Computed values

Crystal, System, Functional, Remark, Result
amorphous InGaO_x (In/Ga = 3/1), "O atom (bonded to 3 In and 1 Ga; 3.43 Å from the defect) at an O vacancy holding two H (charge 0; as two H on metals; the missing O was bonded to 3 In and 1 Ga; nearest metals Ga at 2.1 Å, In at 2.2 Å, In at 2.2 Å, In at 2.3 Å and In at 3.6 Å)", DFT (r2SCAN), such values missed their lab check; a learned potential made the glass, quadrupole coupling C_Q of ¹⁷O -2.35 MHz; field-gradient asymmetry η 0.82
amorphous In-Ga-Zn oxide (In:Ga:Zn = 3:1:1), "O atom (neighbours Ga at 1.88 Å (which has 4 O), Zn at 2.14 Å (4 O), In at 2.14 Å (5 O), In at 2.18 Å (6 O); 2.6 Å from the defect) at an O vacancy (charge 0; the missing O was bonded to 2 In and 2 Zn; nearest metals Zn at 1.4 Å, Zn at 1.5 Å, In at 2.4 Å, In at 2.6 Å and Zn at 3.6 Å)", HSE06 on r²SCAN geometries, such values missed their lab check; a learned potential made the glass, quadrupole coupling C_Q of ¹⁷O 3.36 MHz; field-gradient asymmetry η 0.68
"amorphous mixed oxide of indium, gallium and zinc in the atomic proportions 1:4:1", "O atom (bonded to 1 In, 2 Ga and 1 Zn at 1.88 to 2.18 Å), quenched sample no. 8, free of defects", LAK on r²SCAN geometries, such values missed their lab check; a learned potential made the glass, quadrupole coupling C_Q of ¹⁷O 1.51 MHz
"amorphous mixed oxide of indium, gallium and zinc in the atomic proportions 2:3:1", "O atom (bonded to 1 In, 1 Ga and 1 Zn; 3.77 Å from the defect) at an O vacancy (charge +2; the missing O was bonded to 2 In, 1 Ga and 1 Zn; nearest metals In at 2.3 Å, Zn at 2.3 Å, In at 2.9 Å, Ga at 2.9 Å and Ga at 3.4 Å)", DFT (r2SCAN), "such values missed their lab check; a learned potential made the glass; the sign means little, as η is near 1", quadrupole coupling C_Q of ¹⁷O 3.57 MHz; field-gradient asymmetry η 0.94